HSEsol gives the point defect Va_Mg^0 in wurtzite MgTe (36-atom cell) a calculated largest eigenvalue gap in the neighborhood of the Fermi level of 2.420 eV, a calculated energy of the lowest unoccupied state relative to the highest occupied state of 0.095 eV, a total spin magnetic moment of the cell of 2 Bohr magnetons and a maximum site-projected spin moment of 0.292 Bohr magnetons. In experiments on undoped MgTe (β, wurtzite, P63mc), the band gap is 3.49 eV (direct).

GGA-PBEsol predicts that Hf4Nb2C3N3 in No. 6 has a density of electronic states g(E) within roughly 0.4 eV on either side of the Fermi level of 0.262 states/eV per atom.

r2SCAN+rVV10 gives a 2D slab of trigonal SbI3 (3 layers) a calculated band gap of 2.27 eV. In experiments on bulk SbI3 (R-3), the band gap is 2.3 eV.

GGA-PBEsol predicts that the point defect Sn_Al (next to 1 As and 3 P) in Ga3Al3P2As4 in No. 156 (1 in 9) (remark: doubtful) has an energy of substitution of 1.59 eV.

GFN1-xTB (tight binding) gives the point defect Sb_Ge in GeSi7 in No. 146 (1 in 4) a density of electronic states g(E) within roughly 0.4 eV on either side of the Fermi level of 0.237 states/eV per atom.

DFT-LDA predicts that a (100) film of SnGeO4 (about 10 Å thick ({110} on the underlying tetragonal axes)) has an ionisation energy of 8.06 eV.

DFT-LDA predicts that the point defect Ge_Si in SiO2 in No. 82 (1 in 12) has a calculated largest eigenvalue gap in the neighborhood of the Fermi level of 5.382 eV and a calculated energy of the lowest unoccupied state relative to the highest occupied state of 5.382 eV. When undoped SiO2 (amorphous, fused silica) is measured, the band gap is 8.9 eV.

DFT-LDA gives the (001) surface plane of MgC2 in No. 139 (16.9 Å film) (remark: doubtful: it includes the strain energy of another functional's geometry) a surface formation energy of 1.27 J m-2.

r²SCAN predicts that a (100) slab of MnAlGe (about 10 Å thick, with Na for the outermost Mn) has an electron work function of 2.07 eV.

PET-OMat-S (machine-learned potential) gives the (110) surface plane of FePt2Ni in No. 47 (8.6 Å film) a surface formation energy of 1.72 J m-2.

SCAN predicts that the point defect Cl_O (site 1 of 2) in CaPbMo2O8 in No. 82 (12.5% Cl) has a total spin magnetic moment of the cell of 1 Bohr magnetons and a maximum site-projected spin moment of 0.771 Bohr magnetons.

PET-OMat-S (machine-learned potential) gives the (110) surface of SrB6 in Pm-3m (5.9 Å film) a surface formation energy of 2.58 J m-2.